SiHI₃* on mixed Ru/Si-terminated RuSi(110) (CsCl structure) by rev-vdW-DF2 -> shortest I–Ru bond length between adsorbate and surface 2.81 Å, maximum I–Si bond distance in the adsorbate 2.51 Å, Si–H bond length in the adsorbate 1.49 Å